{"compound": "tin dioxide", "space_group": "Pnma, No. 62", "method": "HSE06", "theoretical band gap Eg [eV]": 3.29, "experimental value": "SnO2 (P42/mnm): band gap 3.6 eV (bulk)"}